DFT results

Calculations on the reaction Ge-Ge + H2S → Ge-SH + H-Ge of one molecule with one Ge-Ge bond in vitreous GeSe (products, typical 2.72 Å Ge–Ge bond, attacked Ge bonded to 2 Se and 1 Ge, the Ge that leaves bonded to 2 Se and 2 Ge at 114°, 115° and 127° to the bond) with r2SCAN+rVV10 (remark: a learned potential made the glass; other bonds change too) yield a distance from the attacked Ge to the leaving Ge of 3.32 Å, a distance from the attacked Ge to the molecule's S of 2.53 Å, a distance from the molecule's S to the transferred H of 2.41 Å and a distance from the leaving Ge to the transferred H of 1.54 Å.